First-principles data

| compound | symmetry | theory | result |
|---|---|---|---|
| Ta3NbC4 | Cmmm | the Boltzmann equation for a metal (r2SCAN, scaled by Ziman's formula, with PBEsol's spin-orbit correction) | electrical resistivity due to phonon scattering at 77 K in the Ziman approximation, using r2SCAN with any correction for spin-orbit interaction 3.58 uOhm cm |
| SrSnO3 | R-3 | r2SCAN meta-GGA | compression modulus 124 GPa |